First-principles data

r2SCAN predicts that Pd2La2GeSb (P-6m2) has a field gradient Vzz (La) of -2.38 ×10²¹ V/m², a field gradient's asymmetry (La) of 0.00, a quadrupole coupling size (La) of 11.9 MHz, a highest NQR line (La) of 2.54 MHz, a field gradient Vzz (Ge) of -3.72 ×10²¹ V/m² and a field gradient's asymmetry (Ge) of 0.00.

r²SCAN+rVV10 gives CsAu2As (cesium gold arsenide) (Cmcm) a computed least direct gap with spin-orbit coupling of 1.19 eV.

r2SCAN gives KNbTeO6 (Ima2) an electron density of states mass of 1.3 m_e, an effective density of conduction states at 300 K of 3.7e+19 per cm³, a distance to the next conduction band of 1.31 eV, a hole mass of 2.8 m_e, a hole density of states mass of 4.8 m_e and an effective density of valence states at 300 K of 2.7e+20 per cm³.

r2SCAN predicts that LaAuGe3 (I4mm) has a colour CIELAB (L*) of 85, a colour CIELAB (a*) of 1, a colour CIELAB (b*) of 1 and a colour CIELAB (C*) of 2.

r²SCAN+U+rVV10 gives K2Mn3Br2Cl6 (R-3m) a Curie Weiss temperature of 0.87 K.

HSE06 gives NiI3 (nickel iodide) (R-3) a computed band gap of 0.00 eV.

r2SCAN gives CsBaMg2F7 (P4/mmm) a distance to the next valence band of 0.00 eV.

r²SCAN+rVV10 gives Rb4LaU3Te8 (rubidium lanthanum uranium telluride) (R-3m) an electron density of states mass of 0.54 m_e, an effective density of conduction states at 300 K of 1e+19 per cm³, a distance to the next conduction band of its spin of 0.00 eV, a distance to the conduction bottom of the other spin of 0.33 eV, a hole mass of 1.0 m_e and a hole density of states mass of 0.97 m_e.

r2SCAN gives Hf4C3As (P6_3/mmc) a plasma frequency of 4.11 eV, a rms Fermi velocity of 6.79 ×10⁵ m/s, a resistivity times mean free path of 20.1 ×10⁻¹⁶ Ω m², a lowest plasma frequency of 1.93 eV, a highest plasma frequency of 4.85 eV and a resistivity times mean free path along best axis of 14.4 ×10⁻¹⁶ Ω m².

r2SCAN predicts that ScTi2GaN (scandium titanium gallium nitride) (P4/mmm) has a magnetisation of 0.068 T and a spin polarisation at Fermi level of 21 %.

r²SCAN+rVV10 predicts that Cs2(O2)Br (C2/m) has a mean Bader basin volume (Cs) of 38.2 Å³, a mean Bader basin volume (Br) of 46.4 Å³ and a mean Bader basin volume (O) of 16.8 Å³.

r2SCAN gives Mg4In2Bi (I-42d) a unscreened plasma energy of free electrons of 4.05 eV, a lowest plasmon of 11.46 eV, a plasmonic quality −ε1/ε2 at 633 nm of 0.97, a sunlight absorbed by an opaque piece of 23 %, a daylight through a 10 nm film of 19 % and a width of hyperbolic range of 0.00 eV.

r2SCAN predicts that La6MgZn5 intermetallic (Immm) has a states at the Fermi level of 0.99 per eV per atom.

r2SCAN gives NaAg2Cd4 intermetallic (I4/mmm) a reflectance (450 nm) of 75 %, a reflectance (550 nm) of 75 %, a reflectance (633 nm) of 80 % and a reflectance (650 nm) of 80 %.

r2SCAN gives Na2Hg2OsO6 (sodium mercury osmium oxide) (C2/m) a mean Bader charge (Na) of 0.88 e, a mean Bader charge (Hg) of 0.85 e, a mean Bader charge (Os) of 2.57 e and a mean Bader charge (O) of -1.01 e.

r2SCAN predicts that La2Rh4Ge3Bi (P-4m2) has a states at the Fermi level per eV per atom of its element (Bi 6p) of 0.28.